Calculated properties

With DFT (r2SCAN), we obtain for Bi3O3(OH)F2 [P1, No. 1] a high-frequency dielectric constant ε∞ (r2SCAN) of 4.23.